With r2SCAN+rVV10, we obtain for BiSc3S6 in P21/m a ρ of 4.29 g cm⁻³, a ΔE vs. competing phases of 35 meV atom⁻¹ and an E<sub>coh</sub> per atom of 5.10 eV atom⁻¹.
Calculations on MgCr4Se8 in F-43m with r2SCAN yield an attenuation length at a wavelength of 30.4 nm from time-dependent DFT of 161.3 nm, an attenuation length at a wavelength of 58.4 nm from time-dependent DFT of 17.9 nm, a 30.4 nm reflectivity calculated with time-dependent DFT of 0.12 % and a 58.4 nm reflectivity calculated with time-dependent DFT of 8.5 %.
Calculations on LTO La<sub>2</sub>NiO<sub>4</sub> with HSE06, on the structure from r2SCAN+U, of the electrons alone, at long wavelengths yield an optical anisotropy Δn of 0.093 and a refraction index of 2.146.
With the bands' velocities (r2SCAN, with PBEsol's spin-orbit correction), we obtain for MgPd<sub>2</sub>Sn<sub>2</sub> in P-3m1 (spin-orbit: if heavy) an unscreened plasma frequency (r2SCAN, spin-orbit corrected where applicable) of 4.76 eV.